First-principles data

crystal  symmetry  method  formation energy [eV/atom]
C16H10BrFO  P-1  r2SCAN+rVV10  -0.10
Cl6 Li1 Na1 Re1  #163  r2SCAN meta-GGA  -1.43